Simulation summary

| Compound | Symmetry | Method | D(E) averaged from about 0.2 eV below to about 0.2 eV above EF [states/eV per atom] | Total-energy difference E − E_Cmme [meV per atom] |
|---|---|---|---|---|
| rhombohedral TiMo intermetallic | R-3m | PBE | 1.267 | 189.9 |